First-principles data

According to r²SCAN+rVV10, a surface W atom (bonded to 10 W, and to Cl and Hf of the adsorbate; 1.1 Å below the adsorbate-free surface's top heavy atom) beside the adsorbed product of the step HfCl4 → HfCl3* + Cl* on W(110), with half a layer of O in threefold hollows (2×1) (coverage 0.88 per nm²) (remark: the product may have lower forms) has a smallest bonded W–W distance of 2.56 Å, a longest W-W bond distance of 3.31 Å, a W(surface)-Cl(adsorbate) bond distance of 2.59 Å and a W(surface)-Hf(adsorbate) bond distance of 3.26 Å.